First-principles data

We ran AM05 on S substituting for Te in PbGeTeO6 (P312) (1 in 6) (remark: doubtful: it includes the strain energy of another functional's geometry) and found that its substitution energy is 1.28 eV.